MACE-MPA-0 (machine-learned potential) gives rhombohedral In₂MgSiO₆ in R-3 a V/N of 10.6 Å³ per atom. DFT (PBEsol) predicts that SrCaAu2Sn2 in P-3m1 has a density of electronic states g(E) within roughly 0.2 eV on either side of the Fermi level of 0.323 states/eV per atom.